Calculated properties

## Bi2 La3 S1 (P3̄m1, trigonal), (112̄0) slab, 6.7 Å thick layer
r2SCAN+SOC results
density of states within about 0.2 eV of the Fermi level: 0.474 states/eV per atom

## Bi2 Rh2 Sr1 (P2₁/m, monoclinic)
PBEsol results
density of states within about 0.2 eV of the Fermi level: 0.623 states/eV per atom

## As1 Hf1 (Cmcm, orthorhombic), (110) slab, 10.0 Å thick layer
r2SCAN+SOC results
density of states within about 0.2 eV of the Fermi level: 0.477 states/eV per atom

## Hf2TaSn2Se10 (C2/m), sheet, 2 layers
r2SCAN results
remark: doubtful: the cells may differ in a second way, such as a distortion that only some of them made, so their differences needn't come from the stated change
density of states within about 0.2 eV of the Fermi level: 0.114 states/eV per atom

## In4 La1 Pd1 (Cmcm, orthorhombic), (110) slab, 4.4 Å thick layer
r2SCAN results
density of states within about 0.2 eV of the Fermi level: 0.648 states/eV per atom

## Ir1 La2, (101̄0)-oriented slab, approximately 11 Å thick
LDA results
density of states within about 0.2 eV of the Fermi level: 0.982 states/eV per atom

## Cu1 P4 (P2₁/c, monoclinic), (010) slab, 7.3 Å thick layer
v2-sregTM results
density of states within about 0.2 eV of the Fermi level: 0.326 states/eV per atom

## Hg1 Sn1 Yb1 (P6₃mc, hexagonal)
HSEsol results
remark: doubtful
density of states within about 0.2 eV of the Fermi level: 0.124 states/eV per atom

## ScSbSe, (110) film, about 11 Å thick (on the ordered crystal's own axes), with In for the outermost Sc
MS-B86bl results
density of states within about 0.2 eV of the Fermi level: 0.451 states/eV per atom

## Cu1 Ru1 Zn2 (R3̄m, rhombohedral), (112̄0) slab, 13.4 Å thick layer
HSE06 results
density of states within about 0.2 eV of the Fermi level: 0.307 states/eV per atom

## Zr4AuGa (P4/mcc), (101) surface, 4.2 Å film
r2SCAN+SOC results
density of states within about 0.2 eV of the Fermi level: 1.194 states/eV per atom

## Co4 Fe1 Mn5 (P4/mmm, tetragonal), (110) slab, 5.9 Å thick layer
r2SCAN results
density of states within about 0.2 eV of the Fermi level: 0.567 states/eV per atom
spin polarisation near the Fermi level: -22.18 %
largest spin moment on one atom: 3.768 μB

## Bi1 Ca2 Pd2 (P4/mbm, tetragonal)
LDA (VWN) results
density of states within about 0.2 eV of the Fermi level: 0.422 states/eV per atom

## C4 Mo2 Si1 Zr1 (P3m1, trigonal), (112̄0) slab, 5.1 Å thick layer
r2SCAN results
density of states within about 0.2 eV of the Fermi level: 0.274 states/eV per atom

## Mg5Pd4In4 (I4/m), (101) surface, 9.9 Å film
HSE06 results
density of states within about 0.2 eV of the Fermi level: 0.337 states/eV per atom

## Sb3Se4 (R-3m)
HSE06+D3(BJ) results
density of states within about 0.2 eV of the Fermi level: 0.369 states/eV per atom